Crystal & Case & Theory & Remark & IR intensity per cell from the dynamic dipole normal to the surface [km/mol] \\
\hline
α-cristobalite SiO2(101) with a single-silanol density of 4.9 nm⁻² & band of the O-H stretch of OH bonded to Si (4 modes per cell), slab model with a cell area of 1.6 nm² & rev-vdW-DF2 & not checked against measurements & 10 \\
hydroxylated wurtzite ZnO(10-10) slab bearing 3.0 terminal OH groups, 3.0 bridging OH groups and 3.0 H2O molecules per square nanometer & band of the wag of OH2 bonded to Zn (mixed with the rock of OH2 bonded to Zn; 4 modes per cell), slab model with a cell area of 1.3 nm² & rev-vdW-DF2 & not checked against measurements & 240 \\
otherwise H-saturated Si(111) surface & band of the Si-P stretch of PH2 bonded to Si (mixed with the motion of the slab's own bonds; one mode per cell) at the reacting site after the step PH3(g) → PH2* + H* (at two neighbouring top atoms (bare Si and bare Si)), slab model with a cell area of 1.2 nm² & r²SCAN+rVV10 & not checked against measurements; this method's intensities are noisy on Si and Ge, and weak ones by twofold or more; the product may have lower forms & 1.8 \\
β-Si3N4(0001) with 6.0 NH2/nm² and 6.0 NH/nm² & band of the scissor of NH2 bonded to two Si (one mode per cell) at the reacting site after the step N-MoF5* + N2H4 → N-MoF4(NHNH2)* + HF (earlier: MoF6 binds at N-H and loses F as HF; one surface proton had also moved), slab model with a cell area of 1.5 nm² & rev-vdW-DF2 & not checked against measurements; the product may have lower forms & 19 \\